Calculated properties

Formula & Symmetry & Case & experimental value & Functional & Result \\
\hline
ordered Ga0.5Al0.5P0.625As0.375 & Pmm2, No. 25 & - & - & SevenNet-0 (machine-learned potential) & G_VRH 32.42 GPa; Hill-averaged Young's modulus 84.97 GPa; Poisson's ratio (Voigt–Reuss–Hill average) 0.311; calculated Vickers hardness (empirical relation) 4.895 GPa; polycrystalline longitudinal sound velocity 5.685 km/s; vt (polycrystal) 2.980 km/s \\
Ag9Au & Pmmm, No. 47 & - & - & GFN1-xTB (tight binding) & G_VRH 21.95 GPa; Hill-averaged Young's modulus 61.74 GPa; Poisson's ratio (Voigt–Reuss–Hill average) 0.406; polycrystalline longitudinal sound velocity 3.696 km/s; vt (polycrystal) 1.467 km/s; Debye characteristic temperature from elastic data 185.4 K \\
CGe3Sn2 & P3m1, No. 156 & - & - & MACE-MPA-0 (machine-learned potential) & G_VRH 22.85 GPa; Hill-averaged Young's modulus 61.03 GPa; second-order elastic constant C11 88.59 GPa; second-order elastic constant C12 47.77 GPa; second-order elastic constant C13 41.31 GPa; second-order elastic constant C33 121.8 GPa \\
CoFeMnNi & R3m, No. 160 & - & CoFeMnNi (Fm-3m): shear modulus = 77 GPa (polycrystal) & MEAM (force field) & G_VRH 66.11 GPa; Hill-averaged Young's modulus 176.8 GPa; second-order elastic constant C11 281.6 GPa; second-order elastic constant C12 133.9 GPa; second-order elastic constant C13 122.5 GPa; second-order elastic constant C33 303.6 GPa \\
Y3Li4Ge4 & Immm & on the lattice of Y3Cu4Ge4 & - & MACE-MPA-0 (machine-learned potential) & G_VRH 53.73 GPa; Hill-averaged Young's modulus 132.5 GPa; Poisson's ratio (Voigt–Reuss–Hill average) 0.233; polycrystalline longitudinal sound velocity 5.595 km/s; vt (polycrystal) 3.303 km/s; Debye characteristic temperature from elastic data 416.2 K \\
chromium diarsenide (CrAs2) & P63/mmc, No. 194 & - & - & DFT (PBEsol) & G_VRH 47.19 GPa; Hill-averaged Young's modulus 124.0 GPa; second-order elastic constant C11 136.3 GPa; second-order elastic constant C12 86.44 GPa; second-order elastic constant C13 69.25 GPa; second-order elastic constant C33 321.0 GPa \\
MnNi5Pt6 & Immm, No. 71 & - & - & PET-OMat-S (machine-learned potential) & G_VRH 84.96 GPa; Hill-averaged Young's modulus 217.1 GPa; Poisson's ratio (Voigt–Reuss–Hill average) 0.277; polycrystalline longitudinal sound velocity 4.196 km/s; vt (polycrystal) 2.329 km/s; Debye characteristic temperature from elastic data 325.0 K \\
Ca2Cu3O6Ru & C2/m, No. 12 & - & - & MACE-MPA-0 (machine-learned potential) & G_VRH 27.06 GPa; Hill-averaged Young's modulus 73.72 GPa; Poisson's ratio (Voigt–Reuss–Hill average) 0.362; polycrystalline longitudinal sound velocity 5.232 km/s; vt (polycrystal) 2.433 km/s; Debye characteristic temperature from elastic data 337.2 K \\